DFT results

K2LiScBr6 (potassium lithium scandium bromide) (No. 87), (001)-plane biaxial strain: +1.5%, cell clamped out of plane by HSE06 => computed direct band gap 4.550 eV, total energy per atom referenced to zero strain 1.571 meV per atom, mean biaxial stress (tension positive) 0.564 GPa